First-principles data

According to PBEsol, CsRbMgSn (Amm2) has a calculated gap between filled and empty levels of 0.175 eV.
At the rev-vdW-DF2 level, SrAg2GeS3Se (P1) shows a calculated gap between filled and empty levels of 0.188 eV.
According to HSE06, a neutral Sr_Cs center in Cs2SrMgBi2 (P-4m2) (supercell of 24 atoms) has a calculated gap between filled and empty levels of 0.000 eV.
At the HSE06 level, Nb substituting for Mo (site 1 of 3) in Mo2STe3 (P-6m2) (1 in 12) shows a calculated gap between filled and empty levels of 0.000 eV.
According to GLLB-SC, a neutral Zn_i center in Mg2Zn4S3Se3 (Pm) (supercell of 24 atoms) has a calculated gap between filled and empty levels of 0.944 eV.
According to HSE06, ordered InP0.375As0.25Sb0.375 (Cm) has a calculated gap between filled and empty levels of 0.068 eV.
At the HSE06 level, an In_Ge center in GeAs2Te4 (R-3m) (1 of 4 replaced) shows a calculated gap between filled and empty levels of 0.000 eV.
At the HSE06 level, a neutral V_As center (site 4 of 5) in ordered In0.2Ga0.2Al0.6As (Cm) (supercell of 30 atoms) shows a calculated gap between filled and empty levels of 0.000 eV.